Simulation summary

formula  space group  system  theory  result
(0001)-oriented rhombohedral antimony surface  -  11.0 Å slab  GGA-PBEsol  surface energy 0.29 J/m2
SnSSe  No. 12  -  LDA (VWN)  calculated smallest direct gap 0.900 eV
NaHgH₃  No. 221  -  PET-MAD-S 1.6 (machine-learned potential)  highest zone-centre vibration of the computed cell 1313 cm⁻¹
A15 Ti₃Au  -  neutral V_Ti defect, 32-site supercell, μ_Ti at the Ti-rich limit  r²SCAN  formation energy 2.66 eV
(010)-oriented β-NbNO surface  -  5.0 Å slab  GGA-PBEsol  electron affinity 2.29 eV
Hf₂ZrTiO₈  No. 111  Ta_Zr defect, substituted fraction x = 1/4  r2SCAN+D3(BJ)-ATM  substitution energy 3.09 eV
(112̄0)-oriented InAl₂Sb₃ surface  No. 156  6.7 Å slab  GGA-PBEsol  ionization energy 4.84 eV
(112̄0)-oriented Zr₂CN surface  No. 166  6.5 Å slab  optB88-vdW  work function 3.52 eV